Simulation summary

DFT (r2SCAN) run on Hf4SnC2As (P-6m2) finished: a = 3.386 Å, cell parameter along the c axis = 13.37 Å, density ρ = 11.65 g/cm³, ⟨d_NN⟩ = 2.449 Å
DFT (r2SCAN) run on V₂SiMoC₄ (P3m1), under biaxial strain of -0.5% in the (0001) plane finished: electronic DOS in a window of about ±0.2 eV centered on the Fermi energy = 0.484 states/eV per atom, elastic strain energy = 0.538 meV atom⁻¹, average in-plane normal stress (+ tensile, − compressive) = -1.558 GPa
rSCAN run on Ti3Mo2Zn (Cmmm) finished: calculated bandgap = 0.00 eV
DFT-PBEsol run on ordered W₀.₅Mo₀.₅ (C2/m) finished: electronic DOS in a window of about ±0.2 eV centered on the Fermi energy = 0.525 states/eV per atom, isotropically averaged Drude plasma energy = 7.823 eV, (ρλ)_avg over directions = 7.288 10⁻¹⁶ Ω m²